With GGA-PBEsol, we obtain for AlB2P2As (Imm2) ((100) biaxial strain, ε_∥ = +1%, ε_⊥ = 0) a strain energy per atom of 2.880 meV atom⁻¹ and a ⟨σ_∥⟩ (tension positive) of 3.108 GPa.

Calculations on CeFeGe3 (I4mm) (uniaxial strain ∥ [001]: +2%, transverse dimensions constant) with r²SCAN yield a calculated bandgap of 0.00 eV. In the lab, unstrained CeFeGe3 (BaNiSn3 type, I4mm) shows a band gap of 0 eV (a metal, no gap).

Calculations on Ba3Mg2Cu2As4 (P-3m1) with PET-OMat-S+D3(BJ) (machine-learned potential) yield a second-order elastic constant C44 of 37.26 GPa, a polycrystalline Poisson's ratio ν (Hill average) of 0.222, a v_L (polycrystal) of 4.359 km/s, a shear sound speed (polycrystalline) of 2.606 km/s and a θ_D from elastic constants of 292.1 K.

Calculations on W3Mo (Cmcm) with r²SCAN yield a resistivity ρ at 300 K of 5.5 μΩ·cm.

Calculations on Be2CuAlTe4 (I-42m) with r²SCAN yield a cell volume per atom of 25.0 Å^3/atom.

Calculations on Zn2PBr (I-42d) (-0.5% uniaxial strain along [001]) with r²SCAN yield a strain averaged over the two transverse directions of 0.196 %.

Calculations on Cu2ZnSiS2Te2 (C2) (under biaxial strain of -0.75% in the (001) plane) with HSE06 yield a lattice parameter a of 12.39 Å, a b-axis length of 5.585 Å, a lattice parameter c of 5.636 Å, a volumetric mass density of 5.077 g/cm^3, a mean nearest-neighbor separation of 2.319 Å and a minimum first-shell coordination distance d_min of Si of 2.164 Å.

With r²SCAN, we obtain for ZnCd4S2Se3 (R3m) (under biaxial strain of -2% in the (0001) plane) a cell volume per atom of 25.6 Å^3/atom.